Simulation summary

gaseous InMe3(NH3), name: amminetrimethylindium / G0W0@ωB97X-D3(BJ)//ωB97X-D3(BJ) (remark: not checked against measurements) / EB of occupied level 8 (numbered from the HOMO, degenerate levels grouped) 22.9 eV / EB of occupied level 9 (numbered from the HOMO, degenerate levels grouped) 29.1 eV
gaseous InH2(tBu), name: (tert-butyl)dihydridoindium / G0W0@ωB97X-D3(BJ)//ωB97X-D3(BJ) (remark: not checked against measurements) / EB of occupied level 8 (numbered from the HOMO, degenerate levels grouped) 15.7 eV / EB of occupied level 9 (numbered from the HOMO, degenerate levels grouped) 17.9 eV / EB of occupied level 10 (numbered from the HOMO, degenerate levels grouped) 22.2 eV / EB of occupied level 11 (numbered from the HOMO, degenerate levels grouped) 24.1 eV / EB of occupied level 12 (numbered from the HOMO, degenerate levels grouped) 24.4 eV / EB of occupied level 13 (numbered from the HOMO, degenerate levels grouped) 25.2 eV
gaseous SbO2Br, name: bromodioxoantimony / G0W0@ωB97X-D3(BJ)//ωB97X-D3(BJ) (remark: not checked against measurements) / EB of occupied level 8 (numbered from the HOMO, degenerate levels grouped) 25.6 eV / EB of occupied level 9 (numbered from the HOMO, degenerate levels grouped) 28.7 eV / EB of occupied level 10 (numbered from the HOMO, degenerate levels grouped) 29.4 eV
gaseous Zn(OAc)2, name: bis(acetato)zinc / G0W0@ωB97X-D3(BJ)//ωB97X-D3(BJ) (remark: not checked against measurements) / EB of occupied level 8 (numbered from the HOMO, degenerate levels grouped) 15.9 eV / EB of occupied level 9 (numbered from the HOMO, degenerate levels grouped) 16.4 eV / EB of occupied level 10 (numbered from the HOMO, degenerate levels grouped) 16.4 eV / EB of occupied level 11 (numbered from the HOMO, degenerate levels grouped) 17.3 eV / EB of occupied level 12 (numbered from the HOMO, degenerate levels grouped) 17.5 eV / EB of occupied level 13 (numbered from the HOMO, degenerate levels grouped) 17.9 eV
gaseous InMe2(CF3), name: dimethyl(trifluoromethyl)indium / G0W0@ωB97X-D3(BJ)//ωB97X-D3(BJ) (remark: not checked against measurements) / EB of occupied level 8 (numbered from the HOMO, degenerate levels grouped) 16.0 eV / EB of occupied level 9 (numbered from the HOMO, degenerate levels grouped) 18.2 eV / EB of occupied level 10 (numbered from the HOMO, degenerate levels grouped) 19.0 eV / EB of occupied level 11 (numbered from the HOMO, degenerate levels grouped) 22.0 eV / EB of occupied level 12 (numbered from the HOMO, degenerate levels grouped) 22.2 eV / EB of occupied level 13 (numbered from the HOMO, degenerate levels grouped) 22.2 eV
gaseous GaFCl2, name: dichlorofluorogallium / G0W0@ωB97X-D3(BJ)//ωB97X-D3(BJ) (remark: not checked against measurements) / EB of occupied level 8 (numbered from the HOMO, degenerate levels grouped) 17.2 eV / EB of occupied level 9 (numbered from the HOMO, degenerate levels grouped) 25.4 eV / EB of occupied level 10 (numbered from the HOMO, degenerate levels grouped) 25.9 eV / EB of occupied level 11 (numbered from the HOMO, degenerate levels grouped) 28.7 eV / EB of occupied level 12 (numbered from the HOMO, degenerate levels grouped) 28.7 eV / EB of occupied level 13 (numbered from the HOMO, degenerate levels grouped) 36.3 eV
gaseous SnCl3(hfac), name: trichloro(hexafluoroacetylacetonato)tin / G0W0@ωB97X-D3(BJ)//ωB97X-D3(BJ) (remark: not checked against measurements) / EB of occupied level 8 (numbered from the HOMO, degenerate levels grouped) 13.8 eV / EB of occupied level 9 (numbered from the HOMO, degenerate levels grouped) 14.1 eV / EB of occupied level 10 (numbered from the HOMO, degenerate levels grouped) 15.4 eV / EB of occupied level 11 (numbered from the HOMO, degenerate levels grouped) 15.7 eV / EB of occupied level 12 (numbered from the HOMO, degenerate levels grouped) 16.1 eV / EB of occupied level 13 (numbered from the HOMO, degenerate levels grouped) 16.4 eV